Calculations on CrYBa2O6 (Fm-3m) with r²SCAN+U yield an electron effective mass of 3.20 electron masses.
Calculations on η6-Cu5Sn4 (C2) with DFT (r2SCAN) yield a theoretical band gap of 0.0 eV.
Calculations on NbFrS3 (Pnma) with r²SCAN+rVV10 yield a theoretical least direct gap of 1.30 eV, a theoretical band gap with spin-orbit coupling of 1.30 eV and a theoretical least direct gap with spin-orbit coupling of 1.30 eV.
With r²SCAN + SOC, we obtain for PtKCsSe2 (Imm2) a valence spin splitting of 6 meV, a valence spin splitting coefficient α of 0.14 eV Å and a conduction spin splitting of 16 meV.
With r²SCAN+rVV10, we obtain for C11H13ClN2O2 (P21) a nearest neighbours (H–Cl) of 2.02 Å.
Calculations on Ca2CuAu (Amm2) with DFT (r2SCAN) (remark: metallic, and in good metals electrons carry most of the heat) yield an electronic thermal conductivity by Wiedemann Franz at 300 K of 60 W/(m K), a bulk over shear modulus of 2.21, a longitudinal sound speed of 3.60 km/s, a transverse sound speed of 1.91 km/s, a mean sound speed of 2.14 km/s, a Debye temperature of 219 K and a minimum lattice thermal conductivity of 0.49 W/(m K).
Calculations on ZrAc2Rb2S6 (C2/m) with r²SCAN+rVV10 shifted to the HSE06 gap yield a refractive index at 589 nm (perpendicular to the ab plane) of 2.15, a refractive index at 589 nm (along a) of 2.34 and a refractive index at 589 nm (along b) of 2.34.
With r²SCAN+rVV10, we obtain for Bi2Sn2Au3 (C2/m) a states at the Fermi level per eV per atom of its element (Au 5d) of 0.086, a states at the Fermi level per eV per atom of its element (Sn 5s) of 0.077, a states at the Fermi level per eV per atom of its element (Sn 5p) of 0.37, a states at the Fermi level per eV per atom of its element (Bi 6s) of 0.027 and a states at the Fermi level per eV per atom of its element (Bi 6p) of 0.51.